formula & space group & system & method & computed band gap [eV] \\
\hline
rhombohedral ordered ZnS0.75Te0.25 & R3m & (11-20) surface plane, film 9.8 angstroms in thickness & HSE06 & 2.5 \\
monoclinic Li2AgAsSe3S & Cm & - & HSE06 & 2.1 \\
hexagonal Ti6CuTe2 & P-62m & - & HSEsol+SOC & 0.0 \\
orthorhombic ordered CsNa0.5Li0.5Te0.75Se0.25 & Fmm2 & - & PBEsol & 2.2 \\
hexagonal RhB & - & (10-10) surface plane, film 11.6 angstroms in thickness & LDA & 0.0 \\
orthorhombic GeSSe & Pmm2 & - & r2SCAN+D3(BJ) & 0.3 \\
LaYAg2 & P4/mmm & (110) surface, 10.3 Å film & SCAN+rVV10 & 0.0 \\
tetragonal FrLiHgSe2 & I-4m2 & - & TASK & 1.8 \\
rhombohedral Sr2AuN & R-3m & (11-20) surface plane, film 3.8 angstroms in thickness & HSE06 & 1.4 \\
LiBaBi & P63/mmc & (11-20) surface, 7.5 Å film & PBEsol & 0.0 \\
orthorhombic ScInS3 & Cmc21 & nanosheet, number of layers: 1 & r2SCAN+D3(BJ) & 2.4 \\
hexagonal Ni3GeTe2 & P63/mmc & - & HSE06+D3(BJ) & 0.0 \\
monoclinic Mg6Ni2Ag & C2/m & - & HSE06 & 0.0 \\
tetragonal Sr2Cu6As5 & I4/mmm & (101) surface plane, film 4.1 angstroms in thickness & r2SCAN+rVV10+SOC & 0.0 \\
tetragonal La5AgIn4 & P4/mmm & - & HSE12 & 0.0 \\
triclinic La2YIn3Se5S & P1 & - & HSE06 & 1.6 \\
CuInSn & R-3m & (11-20) surface, 6.7 Å film & PBEsol & 0.0 \\
Fe3Ge & Pm-3m & (111) surface, 4.2 Å film & PBEsol & 0.0 \\
hexagonal ZrAgAl & P-6m2 & (11-20) surface plane, film 9.0 angstroms in thickness & r²SCAN & 0.0 \\
monoclinic ordered In0.5Ga0.5S & P21/m & - & r2SCAN+rVV10 & 1.0 \\
monoclinic AgCuS6 & C2/m & nanosheet, 2 layers thick & LDA & 0.0 \\
tetragonal SrH4N2 & I41/amd & - & HSE06 & 3.8 \\
trigonal MgZn2N2 & P-3m1 & (10-11) surface plane, film 5.1 angstroms in thickness & HSEsol & 1.2 \\
Nb3MoCN2 & Immm & - & vdW-DF3-opt2 & 0.0 \\